Simulation summary

transition-state theory on optB88-vdW//r2SCAN+rVV10 predicts that HfCl4 adsorbed on a full inhibitor layer of HCOOH (bound by HCOOH + OH* → CHO2* + H2O; 6.7 per nm²) on OH-terminated amorphous HfO2 (6.7 OH nm⁻²) (1.19 nm² cell) (remark: not checked against measurements; one patch of a glass that a learned potential made; with estimated vibrations) has a kB T² d ln k_des/dT for molecular desorption at 250 °C of 1.12 eV, a log10 k_des (k_des in s⁻¹) for desorption of the intact molecule at 150 °C of 5.2, a log10 k_des (k_des in s⁻¹) for desorption of the intact molecule at 250 °C of 7.8 and a log10 k_des (k_des in s⁻¹) for desorption of the intact molecule at 350 °C of 9.5.